Calculated properties

Calculations on a neutral Ti monovacancy in Ti<sub>2</sub>TaNbC<sub>4</sub> (space group Pmmm) (32-atom supercell) with r²SCAN yield a density of electronic states g(E) within roughly 0.4 eV on either side of the Fermi level of 0.243 states/eV per atom.
With r²SCAN, we obtain for a slab model of the (0001) surface of nickel selenide (NiSe) (approx. thickness 8 Å, Te instead of the outermost Se) a workfunction of 4.19 eV.